r²SCAN run on Mo6RuGa in Pm-3, no. 200 finished: magnetization M = 0.14 μB/atom
r²SCAN run on Fe3Sn7 in Im-3m, no. 229 finished: magnetization M = 0.00 μB/atom
r²SCAN run on GdIr2B2 in Fddd finished: magnetization M = 1.47 μB/atom
r²SCAN run on FeNi15Zn4 in P4/mmm finished: magnetization M = 0.54 μB/atom
r²SCAN run on Y4FeGa in P-1, no. 2 finished: magnetization M = 0.00 μB/atom
r²SCAN run on K5OsO6 in C2/m finished: magnetization M = 0.00 μB/atom
r²SCAN+U run on La4FeO8 in Cmmm, no. 65 finished: magnetization M = 0.00 μB/atom
r²SCAN+U run on Li2MnV(PO4)2F2 in P-1, no. 2 finished: magnetization M = 0.00 μB/atom
r²SCAN+rVV10 run on MnZrSnSe3 in Cmcm, no. 63 finished: magnetization M = 0.00 μB/atom
r²SCAN+rVV10 run on Cu2MnSnTe3S in Cm, no. 8 finished: magnetization M = 0.00 μB/atom
r²SCAN run on TiMn12 in P-4m2, no. 115 finished: magnetization M = 0.14 μB/atom
r²SCAN+U run on Zn3MnO4 in Pmn21, no. 31 finished: magnetization M = 0.62 μB/atom